With ωB97M-V/SMD//B3LYP-D4, we obtain for the second saddle point along the reaction coordinate for Si–Ge cleavage by NH2O⁻ in water (SiGe modeled as a SiH2(GeH3)-GeH3 cluster) (3 further explicit waters, etchant at 1 mol/L, associative path; at this point: Si-Ge breaks) a Wiberg index of the scissile Si–Ge bond to the leaving group of 0.45, an intrinsic atomic orbital (IAO) charge on the Si center of 0.74 e and a leaving Ge atom charge (IAO) of -0.20 e.
Calculations on the first transition state in the aqueous cleavage of the Si-Ge bond of SiH(GeH3)(SiH3)-GeH3 (a cluster model of SiGe) by F⁻ (3 further explicit waters, etchant at 1 mol/L, associative path; at this point: Si-F forms) with ωB97M-V/SMD//B3LYP-D4 yield a Wiberg index of the scissile Si–Ge bond to the leaving group of 0.81, an intrinsic atomic orbital (IAO) charge on the Si center of 0.35 e, a leaving Ge atom charge (IAO) of 0.05 e and a Wiberg bond order of the Si–F bond being formed of 0.21.
Calculations on the second transition state in the aqueous cleavage of the Si-Ge bond of SiHF2-GeH3 (a cluster model of SiGe) by OH⁻ (3 further explicit waters, etchant at 1 mol/L, associative path; at this point: Si-Ge breaks) with ωB97M-V/SMD//B3LYP-D4 yield a Wiberg index of the scissile Si–Ge bond to the leaving group of 0.23, an intrinsic atomic orbital (IAO) charge on the Si center of 1.71 e and a leaving Ge atom charge (IAO) of -0.34 e.
With ωB97M-V/SMD//B3LYP-D4, we obtain for transition state 1 in the aqueous-phase Si–Ge scission of the SiGe model cluster SiH2(GeH3)-GeH3 by H3PO4 (3 further explicit waters, etchant at 1 mol/L, direct path with no adduct; at this point: Si-O forms and Si-Ge breaks) a Wiberg index of the scissile Si–Ge bond to the leaving group of 0.06, an intrinsic atomic orbital (IAO) charge on the Si center of 0.82 e, a leaving Ge atom charge (IAO) of -0.39 e and a Wiberg bond order of the Si–O bond being formed of 0.62.
With ωB97M-V/SMD//B3LYP-D4, we obtain for the transition state in the aqueous oxidation of the Si-Ge bond of SiH3-GeH3 (a cluster model of SiGe) by peracetic acid (3 further explicit waters, etchant at 1 mol/L, one-step oxidation; at this point: Si-O forms, Ge-O forms, Si-Ge breaks, O-O breaks and H transfer) a Wiberg index of the scissile Si–Ge bond to the leaving group of 0.75, an intrinsic atomic orbital (IAO) charge on the Si center of 0.65 e, a leaving Ge atom charge (IAO) of 0.17 e and a Wiberg bond order of the Si–O bond being formed of 0.41.
Calculations on the first intermediate in the cleavage of the Si–Ge bond of the SiGe cluster model Si(GeH3)3-GeH3 by OH⁻ in water (3 further explicit waters, etchant at 1 mol/L, associative path; at this point: adduct) with ωB97M-V/SMD//B3LYP-D4 yield a Wiberg index of the scissile Si–Ge bond to the leaving group of 0.40, an intrinsic atomic orbital (IAO) charge on the Si center of 0.47 e, a leaving Ge atom charge (IAO) of -0.22 e and a Wiberg index of the Si–O bond just formed of 0.50.
With ωB97M-V/SMD//B3LYP-D4, we obtain for aqueous-phase Si(OSiH3)(GeH3)2-GeH3 (prior to attack on the bond marked by the dash) a Wiberg index of the scissile Si–Ge bond to the leaving group of 0.95, an intrinsic atomic orbital (IAO) charge on the Si center of 0.62 e, a leaving Ge atom charge (IAO) of 0.20 e, an E_HOMO of -9.113 eV and a LUMO level (possibly a diffuse orbital) of 0.931 eV.
Calculations on the first intermediate in the cleavage of the Si–Ge bond of the SiGe cluster model Si(GeH3)2F-GeH3 by OH⁻ in water (3 further explicit waters, etchant at 1 mol/L, associative path; at this point: adduct) with ωB97M-V/SMD//B3LYP-D4 yield a Wiberg index of the scissile Si–Ge bond to the leaving group of 0.91, an intrinsic atomic orbital (IAO) charge on the Si center of 0.89 e, a leaving Ge atom charge (IAO) of 0.16 e and a Wiberg index of the Si–O bond just formed of 0.67.